diamond cubic silicon (space group No. 227), Cu on a lattice site (CuSi), charge 0, spin 1/2, about Cs symmetry, nucleus: Si with 4 Si at 2.36 to 2.37 Å, 3.87 Å from the atom with the most spin, mean of 2 alike; PBEsol on HSE06 geometries (remark: not the lowest state that a search found; not HSE06's ground state; a mean over unlike nuclei or directions; may be spin-contaminated; sensitive to the k-mesh); net spin on the atom (in its Voronoi cell): 0.016 electrons